First-principles data

α-cristobalite SiO$_{2}$(101) with 4.9 single Si-OH groups per nm², reaction O-Sb(NMe2)2* + H2O + H2O → O-Sb(NMe2)(OH)* + HNMe2 + H2O (co-reactant's ligand exchange; following O-H* + Sb(NMe2)3 → O-Sb(NMe2)2* + HNMe2; the grafted Sb is bonded to one O of the surface), surface cell area 1.63 nm² | transition-state theory on r2SCAN+rVV10 (remark: this method missed its lab check on barriers; the products lie above the transition state) | log k (base 10, s⁻¹) referenced to the adsorbed state, T = 100 °C 7.8 | log k (base 10, s⁻¹) referenced to the adsorbed state, T = 200 °C 8.6 | log k (base 10, s⁻¹) referenced to the adsorbed state, T = 300 °C 9.1 | log k (base 10, s⁻¹) referenced to the adsorbed state, T = 400 °C 9.4